Computed values

crystal; system; theory; remark; result
N diffusion into the Si-terminated C49-TiSi2(021) surface; axes a < c < b, 1.2 N atoms/nm², from its most stable site on the surface to that up to 2.37 Å deep; RPBE on rescaled rev-vdW-DF2 geometries; "not checked against measurements; the real surface would probably be partly covered by its own adatoms"; overall barrier (without zero-point energy) 2.52 eV
outward diffusion of H at the Si-terminated MnP-type RhSi(011) surface; lattice axes b < a < c, H coverage 10.1 nm⁻² (8 atoms per cell), most weakly bound adatom moved from its most stable site up to 2.15 Å deep to its most stable surface site, other adatoms remaining on the surface; RPBE on rescaled rev-vdW-DF2 geometries; not checked against measurements; overall barrier (without zero-point energy) 0.12 eV
hydroxylated monoclinic HfO2 (001) with a bridging OH density of 7.6 nm⁻²; "reaction O-H* + O-Mg(C5H5)* → (O)2Mg* + CpH (later ligand exchange; following O-H* + MgCp2 → O-Mg(C5H5)* + CpH; the grafted Mg is bonded to two O and one OH of the surface), 1.06 nm² supercell"; r2SCAN+rVV10; "this method missed its lab check on barriers; the path ends above the lowest product, and the step's own rise may be far lower"; overall barrier (largest rise from any state to a later one, desorption included) 2.50 eV
diffusion of N toward the bulk at the Si/Ti-terminated TiSi(210) surface; axes b < c < a, 1.0 N atoms/nm², from its most stable site up to 2.15 Å deep to that 2.15 to 4.3 Å deep; BEEF-vdW on rescaled rev-vdW-DF2 geometries; not checked against measurements; overall barrier (without zero-point energy) 1.43 eV
Ge(100)-(2×1):H with one H per dimer atom; etch step (*Ge)2(*GeH)Ge• + Br2(g) → (*Ge)2(*GeH)GeBr + Br(g) (the dangling bond taking Br from Br2), 1.28 nm² surface cell; r2SCAN+rVV10; "this method missed its lab check on barriers; no saddle was found; other bonds change too; semilocal DFT tends to lower or remove radicals' barriers"; overall barrier (largest rise from any state to a later one, desorption included) 1.22 eV
Si(100)-(2×1):H with one H per dimer atom; etch step (*Si)2(*SiH)Si• + F2(g) → (*Si)2(*SiH)SiF + F(g) (the dangling bond taking F from F2), 1.18 nm² surface cell; HSE06-D3(BJ)//r2SCAN+rVV10; "this method missed its lab check on barriers; no saddle was found; other bonds change too; semilocal DFT tends to lower or remove radicals' barriers"; overall barrier (largest rise from any state to a later one, desorption included) 3.82 eV
α-cristobalite SiO2(101) with 4.9 Q3 silanols (single Si-OH) per nm²; "reaction O-MoCl4* + iPrOH → O-MoCl3(OiPr)* + HCl (co-reactant's ligand exchange; following O-H* + MoCl5 → O-MoCl4* + HCl; the grafted Mo is bonded to one O of the surface), 1.63 nm² surface cell"; r2SCAN+rVV10; "this method missed its lab check on barriers; the path ends above the lowest product, and the step's own rise may be far lower"; overall barrier (largest rise from any state to a later one, desorption included) 1.30 eV
outward hopping of atomic P at the Rh(111) facet; 1.8 P·nm⁻², most stable 2.15–4.3 Å subsurface site → most stable surface site; r2SCAN+rVV10 on rescaled rev-vdW-DF2 geometries; "not checked against measurements; the slab may have a lower magnetic state; the saddle leads to a state with a displaced host atom"; overall barrier (without zero-point energy) 0.79 eV
(100) HfF4; ligand transfer F* + BCl3 → Cl* + BFCl2, which hands Cl to a top Hf atom (originally bonded to 6 F), 1.52 nm² surface cell; ωB97M-V//r2SCAN+rVV10; "r2SCAN+rVV10 missed its lab check on barriers; a more strongly bound state lies off this path"; overall barrier (largest rise from any state to a later one, desorption included) 0.28 eV
O migration toward the interior of ruthenium at its stepped (10-15) surface; most weakly bound atom of a 14.8 atoms/nm² O adlayer (15 per cell), the rest remaining adsorbed, from its most stable subsurface site within 2.15 Å of the surface to its most stable site at a depth of 2.15–4.3 Å; BEEF-vdW on rescaled rev-vdW-DF2 geometries; not checked against measurements; overall barrier (without zero-point energy) 2.49 eV
β-Si3N4(0001) bearing 6.0 NH2 groups and 6.0 NH groups per nm²; reaction N-H* + HfCl4 → N-HfCl3* + HCl (first ligand exchange), 1.50 nm² surface cell; r2SCAN+rVV10; "this method missed its lab check on barriers; a higher saddle may lie on the way; a lower path may exist; the path ends above the lowest product, and the step's own rise may be far lower"; overall barrier (largest rise from any state to a later one, desorption included) 1.14 eV
outward diffusion of N at the Si-terminated ZrSi2(021) surface; axes c < a < b, the most weakly bound atom of an adsorbed layer of 4.9 N atoms/nm² (3 per cell), with the others left on the surface, from its most stable site 2.58 to 5.16 Å deep to that up to 2.58 Å deep; r2SCAN+rVV10 on rescaled rev-vdW-DF2 geometries; "not checked against measurements; a lower route may have been missed"; overall barrier (without zero-point energy) 0.60 eV
InF3(01-12); ligand transfer F* + BCl3 → Cl* + BFCl2, which hands Cl to a top In atom (originally bonded to 6 F), 1.17 nm² cell; rev-vdW-DF2//r2SCAN+rVV10; "r2SCAN+rVV10 missed its lab check on barriers; a lower path may exist; a more strongly bound state lies off this path; the saddle may be that of another motion"; overall barrier (largest rise from any state to a later one, desorption included) 0.22 eV
inward transport of atomic nitrogen at the Al3Ti (110) facet terminated by aluminum; adsorbed nitrogen at 5.7 atoms per nm² (4 per cell), only the most loosely bound atom leaving the adlayer, from its most favorable surface site to its most favorable site at most 2.15 Å below the surface; rev-vdW-DF2; not checked against measurements; "overall barrier (without zero-point energy) 0.44 eV; zero-point correction to the barrier -0.01 eV; rate prefactor (300 °C) 6.5e+12 s⁻¹"
ScF3(100) at its fivefold site; "ligand transfer F* + BCl3 → Cl* + BFCl2, which hands Cl to a top Sc atom (originally bonded to 5 F; already with 1 Cl in place of as many F), 1.62 nm² surface cell"; rev-vdW-DF2//r2SCAN+rVV10; "r2SCAN+rVV10 missed its lab check on barriers; a higher saddle may lie on the way; a lower path may exist; other bonds change too; the barrier may be largely the molecule's release from another site; the product has a lower form; the saddle covers only part of the step; the saddle may be that of another motion"; overall barrier (largest rise from any state to a later one, desorption included) 1.24 eV
outward hopping of atomic O at the Cu(111) facet; subsurface (up to 2.15 Å deep) → surface, most stable site of each, for the weakest-bound O at 5.9 atoms/nm² (3/cell), others still adsorbed; r2SCAN+rVV10 on rescaled rev-vdW-DF2 geometries; "not checked against measurements; a host atom moved far off its site; the saddle leads to a state with another adatom moved"; overall barrier (without zero-point energy) 0.25 eV
N out-diffusion at the Si/Ti-terminated Ti5Si3(0001) surface; subsurface (up to 2.15 Å deep) → surface, most stable site of each, for the weakest-bound N at 10.4 atoms/nm² (5/cell), others still adsorbed; RPBE on rescaled rev-vdW-DF2 geometries; "not checked against measurements; metastable, as a structure with one of the layer's atoms under the surface lies lower; the highest saddle may be that of a move along the surface"; overall barrier (without zero-point energy) 2.95 eV